Computed values

Crystal & Theory & d(ad–Ru), shortest, most stable site [Å] & Δz from the clean surface's topmost atom, at the most stable binding site [Å] & net Bader charge at the lowest-energy adsorption site [e] & Magnitude of the adatom's Hirshfeld magnetic moment (spin only) at the lowest-energy site [Bohr magnetons] \\
\hline
Mn adatom on Ru(10$\bar{1}$0) & DFT (PBEsol) & 2.50 & 1.43 & 0.50 & 3.72 \\